First-principles data

At the HSE06 level, GeNi2PdPtSi [No. 99] (uniaxial [110] strain of -2.4%) shows a calculated energy band gap of 0.00 eV. At the HSE06 level, BeZn3Te4 [P-43m] (-3% biaxial strain in the (001) plane) shows a calculated energy band gap of 2.55 eV. At the PBEsol level, GaAl7N8 [Cmmm] (+2% biaxial strain in the (001) plane) shows a calculated energy band gap of 2.89 eV. According to r2SCAN, Br6InSr2Tl [No. 146] has a calculated energy band gap of 3.94 eV. At the PBEsol level, MoTa3 [No. 65] shows a calculated energy band gap of 0.00 eV. According to HSE06, Cs2Se4TlV [No. 121] (at a pressure of 2 GPa) has a calculated energy band gap of 2.29 eV. At the HISS+SOC level, MgSc2Hf [Cmmm] shows a calculated energy band gap of 0.00 eV. At the r2SCAN level, NNiTi3 [No. 63] (in the Zr3NiN lattice) shows a calculated energy band gap of 0.00 eV. At the HSE06 level, CaAu2AgZn2 [P-3m1] (-3% biaxial strain in the (0001) plane, other dimensions held) shows a calculated energy band gap of 0.00 eV. At the BEEF-vdW level, AlB2-type B2Ta [No. 191] (+2.4% (10-10) biaxial strain, out-of-plane dimension fixed) shows a calculated energy band gap of 0.00 eV. As measured, unstrained B2Ta (P6/mmm) has a band gap of 0 eV (metallic, no gap). According to HSE06, CoHfMnRh [No. 216] has a calculated energy band gap of 0.00 eV. At the r2SCAN+rVV10 level, LuNbO8Si2 [No. 82] shows a calculated energy band gap of 3.12 eV.